First-principles data

According to SevenNet-l3i5 (machine-learned potential), SrMgInAl2 (Imm2) has a mean atomic volume of 25 Å³/atom.

At the PBEsol level, CaMg2As2 (P-3m1) shows an enthalpy of formation of -0.9 eV atom⁻¹.

At the MEAM (force field) level, Pd4Ni (I4/mmm) (-1% uniaxial strain along [110]) shows a min. optical phonon freq. at Γ (imag. as negative) of 79.85 1/cm.

At the r2SCAN level, Ba2ZrFeO6 (Fm-3m) shows a density of 6.399 g cm⁻³, a mean NN distance of 2.162 Å, a length of lattice vector a of 8.130 Å and a mean bond length between the Zr site and its 6 nearest neighbours of 2.097 Å.

According to SG4, PbSn5Se6 (C2/m) has a mean atomic volume of 26 Å³/atom.

At the rev-vdW-DF2 level, Ti2Sn (I4/mmm) (+3.6% shear strain between [001] and [100]) (remark: without LO-TO splitting) shows a top zone-centre optical mode of 257 1/cm.

According to rVV10, Sr2TeBr2 (R-3m) has a B_0 of 21 GPa.

At the SCAN+rVV10 level, BeAg2SiSe4 (I-4) (remark: doubtful) shows a directionally averaged hole effective mass (harmonic mean) of 0.453 m_0.

According to HSE06, SrGeP2O8 (C2/m) (-1% uniaxial strain along [010]) has a calculated energy band gap of 6.5 eV.

At the PET-MAD-S 1.6+D3(BJ) (machine-learned potential) level, Ga6PAs5 (P3m1) (remark: without LO-TO splitting) shows a top zone-centre optical mode of 361 1/cm.

At the HSE06 level, MgYZnGa (F-43m) shows a calculated energy band gap of 0.0 eV.

At the PBEsol level, CaGa2SiN4 (I-42m) shows a CBM effective mass of 0.23 m_0.

According to vdW-DF, La2Rh2Ag (P2/m) (+2.4% biaxial strain in the (001) plane, other dimensions held) has a N(E) within ~0.2 eV of E_F of 0.574 states/eV per atom.

According to PBEsol, NaTlTe2 (P-6m2) has a calculated energy band gap of 0.0 eV.

According to r2SCAN+D4, Sr5SSe4 (I4/mmm) (remark: doubtful: it includes the strain energy of another functional's geometry) has an enthalpy of formation of -2.4 eV atom⁻¹.

According to r2SCAN, Si2CGe (I-42d) (-0.75% biaxial strain in the (001) plane) has a total energy per atom referenced to zero strain of 1.420 meV atom⁻¹ and an average in-plane stress (tensile positive) of -1.998 GPa.